{"compound": "Ca₂Pd₂Ga(010)", "space_group": "C2/c", "system": "11.3 Å slab", "method": "r2SCAN+D3(BJ)", "work function [eV]": 3.27}
{"compound": "Hf3RhCo2Al3", "system": "(10-10) film, about 12 Å thick (on the ordered crystal's own axes)", "method": "HSE06", "work function [eV]": 4.05}
{"compound": "MoGe2", "space_group": "P6222", "system": "(0001) surface, 9.0 Å film", "method": "TM", "work function [eV]": 4.31}
{"compound": "BaPt2Al2", "space_group": "P4/nmm", "system": "(100) surface, 4.4 Å film", "method": "HSE03+SOC", "work function [eV]": 3.02}
{"compound": "Pd₈AgGa₂(110)", "space_group": "C2/m", "system": "7.6 Å slab", "method": "PBEsol", "work function [eV]": 4.73}
{"compound": "GdGa₂(11-20)", "space_group": "P6/mmm", "system": "8.4 Å slab", "method": "r2SCAN", "work function [eV]": 4.31}
{"compound": "Ti₂PtNiAl₂(11-20)", "space_group": "P-6m2", "system": "8.7 Å slab", "method": "HSE06", "work function [eV]": 4.78}
{"compound": "La3FeAl3Si2", "space_group": "P-62m", "system": "(10-10) surface, 6.1 Å film", "method": "PBEsol", "work function [eV]": 3.18}
{"compound": "LiRaAgAs₂(100)", "space_group": "I-4m2", "system": "6.9 Å slab", "method": "HISS", "work function [eV]": 2.87}
{"compound": "LaPtPdGa₂(100)", "space_group": "P4/nmm", "system": "4.3 Å slab", "method": "r2SCAN+SOC", "work function [eV]": 3.12}
{"compound": "Sc₇Ge₂Te₂(010)", "space_group": "Imm2", "system": "6.9 Å slab", "method": "optB88-vdW", "work function [eV]": 4.01}
{"compound": "Mg₄Pt₂PdAg(11-20)", "space_group": "R-3m", "system": "9.0 Å slab", "method": "r2SCAN", "work function [eV]": 4.07}